{"formula": "SiO2/Si(001) (model 2)", "case": "Si dangling bond (backed by three Si, a centre of the Pb family) with added H near the interface, z = 1.1 Å into Si, with z = 0 at interface 1", "xc": "HSE06", "remark": "one site in one model", "net spin magnetic moment in charge state 0 [Bohr magnetons]": 0.00}
{"formula": "reaction Al(C2H5)3* → Al(C2H5)2* + C2H5* on Al-terminated RuAl(100) precovered with 1.9 chd per nm²", "case": "1.61 nm² cell, chd: 1,3-cyclohexadiene", "xc": "optB88-vdW//rev-vdW-DF2", "remark": "the same calculation in rev-vdW-DF2 missed its lab check on clean surfaces' barriers; the barrier may be too high, as the path starts above the reactants' lowest state; the clean surface's cell may differ in width", "transition-state destabilization relative to the clean surface, both energies referenced to the gas (positive = less stable) [eV]": 0.06}
{"formula": "a-In–Ga–Zn–O with cation ratio In:Ga:Zn = 5:1:6", "case": "O atom (bonded to 2 In and 2 Zn; 3.12 Å from the defect) at an O vacancy holding one H (charge -1; as H on metal; the missing O was bonded to 4 Zn; nearest metals Zn at 1.8 Å, Zn at 1.9 Å, Zn at 2.1 Å, Zn at 2.1 Å and Ga at 3.5 Å)", "xc": "r2SCAN", "remark": "such values missed their lab check; a learned potential made the glass; it may ionize in a larger cell; metals trap two of the electrons, and in HSE06 such forms are almost never as stable as charge +1", "¹⁷O quadrupole coupling C_Q (eQV_zz/h) [MHz]": -1.71, "electric field gradient asymmetry parameter": 0.33}
{"formula": "H-covered Ge(100)-(2×1) at 1 ML (one H per dimer atom)", "case": "reaction Ge-H* + AlCl3 → Ge-Cl* + AlHCl2 (ligand's swap with surface hydrogen), lateral cell area of 1.28 nm²", "xc": "HSE06-D3(BJ)//r2SCAN+rVV10", "remark": "not checked against measurements", "pre-reaction adsorption energy, negative when bound [eV]": -1.05, "ΔE_rxn from the separated reactants to the separated products [eV]": 0.65, "energy of the adsorbed products relative to the separated reactants, before desorption [eV]": -0.59, "product desorption energy [eV]": 1.24}